Computed values

Mg2Y2Pd8Sn3Pb (No. 8) was studied in DFT-r2SCAN, where its ΔHf equals -0.73 eV/atom.
Within r²SCAN+D3(BJ)-ATM, an atomically thin sheet of MgMoF6 (magnesium molybdenum fluoride) (No. 12) (1 ML) is found to have a ΔHf of -3.02 eV/atom.
LiGaS2 (I-42d) was studied in SCAN+rVV10, where its ΔHf equals -1.22 eV/atom.
MgZr3Pt2PdAl2 (Amm2) was studied in DFT-r2SCAN, where its ΔHf equals -0.93 eV/atom.